Computed values

At the r2SCAN meta-GGA level, Si diffusion along the Σ19 (116)[1-10] symmetric tilt grain boundary in bcc Mo (remark: this method missed its lab check) shows a substitutional silicon energy relative to the most stable silicon state there of 0.00 eV, an energy of the Si_Mo–v_Mo pair above the most favourable Si configuration there of 0.77 eV and an excess energy of interstitial or interstitialcy Si over the most favorable Si state there of 0.41 eV. According to r2SCAN meta-GGA, Si migration along the Σ5 (210)[001] symmetric tilt grain boundary in fcc Rh (remark: this method missed its lab check) has a substitutional silicon energy relative to the most stable silicon state there of 0.00 eV, an energy of the Si_Rh–v_Rh pair above the most favourable Si configuration there of 1.13 eV and an excess energy of interstitial or interstitialcy Si over the most favorable Si state there of 0.05 eV.